Simulation summary

HSE06@PBE gives a trigonal GaAlBAs3(11-20) slab (space group P3m1, No. 156) (9.6 Å thin film) a computed smallest direct gap of 1.503 eV. LDA gives an orthorhombic Ni2GeSi(010) slab (space group Pmc2_1, No. 26) (11.5 Å thin film) a density of states within about 0.2 eV of the Fermi level of 0.528 states/eV per atom. PBE predicts that a tetragonal CdZn2S3(100) slab (space group I-4m2, No. 119) (3.9 Å thin film) has a surface energy of 0.3 J/m2. LDA gives Ag substituting for Mg (site 1 of 4) in Mg7ZnS8 (space group Cmmm) (1 in 21) (remark: doubtful: it includes the strain energy of another functional's geometry) a substitution energy of 3.7 eV. PET-OMat-S (machine-learned potential) gives the neutral Pt vacancy (V_Pt) in orthorhombic PtGe2 (space group Pnnm, No. 58) (Ge-rich case, periodic cell with 24 atoms) a formation energy of 1.3 eV. PBEsol gives orthorhombic Al4ZrTiO10 (space group Amm2, No. 38) an electron effective mass of 3.83 m_e. PBE+D4 predicts that an ultrathin sheet of monoclinic In2Al2Se3Te3 (space group Pm, No. 6) (1 ML) (remark: doubtful: it includes the strain energy of another functional's geometry) has a formation energy of -0.5 eV/atom. revPBE gives the (100) surface of ZrO2 (space group P42/nmc) (9.1 Å film) an electron affinity of 2.0 eV. Experiment gives ZrO2 (phase not stated) an electron affinity of 2.4 eV.